AuPS2 (Pm, no. 6) by HSE06+D3 -> shortest distance from P to its first shell of neighbours 1.993 Å, longest distance from P to its first shell of neighbours 2.275 Å
Sr2P2O7 (C2/m) by DFT (r2SCAN) -> shortest distance from P to its first shell of neighbours 1.517 Å, longest distance from P to its first shell of neighbours 1.607 Å
Al4N3P (Cm, no. 8) by hybrid DFT (HSE06) -> shortest distance from P to its first shell of neighbours 2.189 Å, longest distance from P to its first shell of neighbours 2.230 Å
VP4 (C2/c) by DFT (r2SCAN) -> shortest distance from P to its first shell of neighbours 2.212 Å, longest distance from P to its first shell of neighbours 2.422 Å
α-BaHfP2O8 by DFT (r2SCAN) -> shortest distance from P to its first shell of neighbours 1.510 Å, longest distance from P to its first shell of neighbours 1.552 Å